Simulation summary

Crystal	Symmetry	Theory	Result
VCrP2	No. 164	r²SCAN	reflectance (450 nm) 44 %; reflectance (550 nm) 45 %; reflectance (633 nm) 49 %; reflectance (650 nm) 50 %
Cs2KRuCl6	No. 225	r2SCAN+rVV10	energy of formation -1.78 eV/atom
PdBiAs2	No. 12	r²SCAN	states at Fermi level with spin-orbit coupling 0.38 per eV per atom
Ta2WAu	No. 65	r²SCAN	unscreened plasma energy of free electrons 5.48 eV; least unscreened plasma energy over polarisations 3.95 eV; lowest plasmon 15.58 eV; plasmonic quality −ε1/ε2 at 633 nm 0.09; sunlight absorbed by an opaque piece 37 %; daylight through a 10 nm film 19 %